Simulation summary

r2SCAN+rVV10 run on restructured surface of fluorine-containing amorphous HfO2 following uptake of 6.7 HF per nm², periodic surface cell, 1.20 nm² in area (remark: a rebuilt layer, which a real surface needn't reach; from a provisional projection; one patch of a glass that a learned potential made) finished: avg. F-Hf ICOHP (added F bonded to 2 Hf, ≥1 of them over 0.6 Å above it) = -3.90 eV, mean F–Hf bond index ICOBI for added F located more than 0.6 Å below the topmost of its 2 bonded Hf = 0.40